Calculated properties

## Ru5AuGa6(001) (Immm, no. 71), d_slab = 6.4 Å
PBEsol results
work function: 4.86 eV

## Ti2Ag5(110) (I4/mmm, no. 139), d_slab = 10.2 Å
r2SCAN+rVV10 results
work function: 4.04 eV

## Ti6CoCu(100) (I4/mmm, no. 139), d_slab = 4.2 Å
PBEsol results
work function: 4.08 eV

## Mg2In3 (R-3m), (0001) surface, 12.2 Å film
r2SCAN+rVV10 results
work function: 4.22 eV

## MnFe2Ni3 (Amm2), (110) surface, 7.4 Å film
PBEsol results
work function: 4.28 eV

## Zr4AuAg(110) (P4/mmm, no. 123), d_slab = 4.6 Å
PBEsol results
work function: 4.03 eV

## ZrTaSi(001) (I4/mmm, no. 139), d_slab = 14.6 Å
HSE03 results
work function: 3.08 eV

## Zr3NbBi(100) (C2/m, no. 12), d_slab = 10.9 Å
OFR2 results
work function: 3.53 eV

## Zr4Ru(101) (I4/m, no. 87), d_slab = 12.1 Å
v2-sregTM results
work function: 3.28 eV

## CaCu2GaGe (Imm2), (010) surface, 12.2 Å film
HSE03 results
work function: 3.66 eV

## AgCu(001) (Cmmm, no. 65), d_slab = 12.4 Å
LDA results
work function: 4.30 eV

## TaCuGe(001) (Pnma, no. 62), d_slab = 7.4 Å
HSE06 results
remark: doubtful
work function: 4.28 eV